Task: estimate the DFT (r2SCAN) result for hexagonal WC (P6$_3$/mmc) (non-spin-polarized).
Answer: theoretical energy band gap 0.00 eV
As measured, WC (P-6m2) has a band gap of 0 eV (a metal, no gap).

Q: What does r²SCAN+rVV10 give for a (100) slab of orthorhombic AcSBr (Pnma)?
A: The valence band maximum below the vacuum level is 6.18 eV.

Task: estimate the hybrid DFT (HSE06) result for monoclinic (NH$_4$)$_3$MgZn$_4$In$_2$F$_{15}$ (C2).
Answer: theoretical energy band gap 4.76 eV

Q: What does DFT (r2SCAN) give for PtAlSi (F-43m)?
A: The crystallographic density D$_x$ is 8.52 g/cm³, the decomposition energy (negative if stable) is -30 meV/atom, the cohesive energy is 5.44 eV atom⁻¹ and the density of states at the Fermi energy is 0.30 per eV per atom.

Task: estimate the DFT (r2SCAN) result for a (110) slab of tetragonal Y$_5$GaS$_4$ (I4/m).
Answer: work function 2.29 eV

Q: What does DFT (r2SCAN) give for hexagonal YAl$_3$C$_3$ (P6$_3$/mmc)?
A: The crystallographic density D$_x$ is 3.91 g/cm³, the decomposition energy (negative if stable) is -79 meV/atom and the cohesive energy is 5.83 eV atom⁻¹.

Q: What does DFT (r2SCAN) give for hexagonal Zr$_{35}$Ru (P$\bar{6}$m2)?
A: The E$_{form}$ is 0.03 eV atom⁻¹.

Q: What does DFT (r2SCAN) give for tetragonal TiSn$_4$Ge$_3$O$_{12}$ (I$\bar{4}$2d)?
A: The E$_{form}$ is -1.74 eV atom⁻¹.

Task: estimate the DFT (r2SCAN) result for a (111) slab of tetragonal NiZn$_3$ (I4/mmm) (non-spin-polarized).
Answer: surface energy per unit area 1.36 J m⁻²

Q: What does r²SCAN+rVV10, against HSE06's band edges give for a H interstitial (H$_{\mathrm{i}}$) in monoclinic Al$_3$AsP$_2$ (Cc)?
A: The depth of the defect's deepest level from the nearer band edge is 0.99 eV, the defect donor level below the conduction band edge is 0.99 eV, the acceptor ionization energy ΔE$_A$ from the valence band edge is 1.18 eV and the formation energy of interstitial H⁺ with the Fermi level at the valence band maximum is 0.89 eV.

Q: What does r²SCAN+rVV10 give for a (210) slab of cubic BAs (F$\bar{4}$3m) (remark: may be polar)?
A: The surface energy per unit area is 2.05 J m⁻².

Q: What does DFT (r2SCAN) give for orthorhombic KVO$_2$(OH)$_2$ (Fdd2)?
A: The shear modulus is 13 GPa and the elastic modulus (E) is 33 GPa.

Task: estimate the DFT (r2SCAN) result for a (201) slab of orthorhombic Ti$_3$N$_4$ (Cmmm).
Answer: surface energy per unit area 0.95 J m⁻²

Task: estimate the hybrid DFT (HSE06) result for rhombohedral BeGa$_2$O$_4$ (R$\bar{3}$).
Answer: theoretical energy band gap 4.99 eV

Q: What does hybrid DFT (HSE06) give for orthorhombic TiO$_2$ (Pbcn)?
A: The theoretical lowest direct bandgap is 3.90 eV, the crystallographic density D$_x$ is 4.34 g/cm³ and the decomposition energy (negative if stable) is 36 meV/atom.
Experiment gives TiO2 (anatase, I41/amd) a smallest direct gap of 3.5 eV. Experiment gives TiO2 (rutile, P42/mnm) a density of 4.2 g/cm³.

Task: estimate the band alignment in G0W0 (on r²SCAN's bands) result for a (100) slab of monoclinic Ba$_2$ZnAs$_2$S$_6$ (P2$_1$) (against: CdTe).
Answer: IP (G0W0) 6.22 eV, electron affinity χ at the G_0W_0 level 2.95 eV, E$_{CBM}$ − E$_{CBM}$(CdTe) at the G₀W₀ level 1.54 eV, hole barrier height Φ$_h$ from CdTe (G0W0) -0.06 eV and minimum carrier injection barrier from CdTe in G0W0 -0.06 eV

Q: What does DFT (r2SCAN) give for tetragonal Ti$_5$CuAl$_4$ (P4/m)?
A: The volume is 15.8 Å3/atom.

Task: estimate the r²SCAN+rVV10 result for La2YMgSiN5 (P-1).
Answer: crystallographic density D$_x$ 5.89 g/cm³, decomposition energy (negative if stable) 93 meV/atom and cohesive energy 5.87 eV atom⁻¹

Task: estimate the DFT (r2SCAN) result for orthorhombic PN$_2$H (P2$_1$2$_1$2$_1$).
Answer: volume 9.7 Å3/atom

Q: What does r²SCAN+U give for orthorhombic Co$_3$As$_2$O$_6$ (Pbam)?
A: The E$_{form}$ is -1.35 eV atom⁻¹.

Q: What does DFT (r2SCAN) give for monoclinic Co$_5$NiGeSi (P2$_1$/m)?
A: The volume is 11.0 Å3/atom.

Q: What does r²SCAN+U give for tetragonal Ti$_3$GeO$_8$ (P$\bar{4}$m2)?
A: The shear modulus is 60 GPa and the elastic modulus (E) is 164 GPa.

Q: What does DFT (r2SCAN) give for Ti2FeCo3Ga2 (Pn-3m)?
A: The E$_{form}$ is -0.44 eV atom⁻¹.

Q: What does revTPSS give for hexagonal Pt$_5$Ag$_3$Ga$_2$ (P$\bar{6}$m2)?
A: The E$_{form}$ is -0.23 eV atom⁻¹.